Q: What does PBEsol give for ZrVInC (P-3m1)?
A: The compression modulus is 135 GPa.

Task: estimate the B3LYP result for rhombohedral Ti2Si5C7 (R3m).
Answer: compression modulus 197 GPa

Q: What does PBEsol give for rhombohedral Al3GaSb3As (R3m)?
A: The compression modulus is 56 GPa.

Q: What does PBEsol give for orthorhombic Co4GaAlSn2 intermetallic (Pmmm)?
A: The compression modulus is 172 GPa.

Q: What does HISS give for hexagonal ordered Mg0.5Zn1.5Pt (P6/mmm)?
A: The compression modulus is 126 GPa.

Q: What does SevenNet-0 (machine-learned potential) give for trigonal K3H2Br (P-3m1)?
A: The compression modulus is 15 GPa.

Task: estimate the PET-MAD-S 1.6+D3(BJ) (machine-learned potential) result for HgCd5S4Te2 (R3).
Answer: compression modulus 51 GPa

Task: estimate the PBEsol result for tetragonal ordered Mg1.5Cd0.5Cu (P4/mmm).
Answer: compression modulus 65 GPa

Q: What does HSE06 give for tetragonal CrVMoWC2 (P4mm)?
A: The compression modulus is 336 GPa.

Task: estimate the HSE06 result for SrLaZn3In (P3m1).
Answer: compression modulus 41 GPa

Task: estimate the HSE06 result for Ti3TaNb2W3Al3 (Imm2).
Answer: compression modulus 191 GPa

Q: What does MACE-MPA-0 (machine-learned potential) give for LaLu2NO2 (P-3m1)?
A: The compression modulus is 149 GPa.

Task: estimate the PET-MAD-S 1.6 (machine-learned potential) result for tetragonal Ba2In intermetallic (I4/mcm).
Answer: compression modulus 15 GPa

Q: What does PBEsol give for monoclinic Nb5W intermetallic (C2/m)?
A: The compression modulus is 200 GPa.

Q: What does PBEsol give for Ta4Mo3 (R-3m)?
A: The compression modulus is 240 GPa.

Q: What does PET-MAD-S 1.6 (machine-learned potential) give for cubic lithium titanium rhodium germanide LiTiRhGe (F-43m)?
A: The compression modulus is 136 GPa.

Task: estimate the PET-OMAD-S (machine-learned potential) result for hexagonal Ag3Al intermetallic (P-6m2).
Answer: compression modulus 110 GPa

Q: What does PBEsol give for tetragonal AlGaPN (P-4m2)?
A: The compression modulus is 122 GPa.

Task: estimate the MACE-MPA-0 (machine-learned potential) result for tetragonal Pd3CuSn2 intermetallic (P4/mmm).
Answer: compression modulus 109 GPa

Q: What does HSE06 give for tetragonal ZrRh2Ga intermetallic (I4/mmm)?
A: The compression modulus is 201 GPa.

Task: estimate the PET-OMAD-S+D3(BJ) (machine-learned potential) result for monoclinic lanthanum yttrium selenide LaYSe4 (C2/m).
Answer: compression modulus 58 GPa

Task: estimate the PET-OMAD-S (machine-learned potential) result for NbPt (P4/mmm).
Answer: compression modulus 219 GPa

Task: estimate the PET-OMat-S (machine-learned potential) result for tetragonal ordered Mg0.75Cd0.125Zn0.125 (I4/mmm).
Answer: compression modulus 36 GPa

Q: What does Stillinger-Weber (force field) give for trigonal Zn3Hg3S2Te4 (P3m1)?
A: The compression modulus is 56 GPa.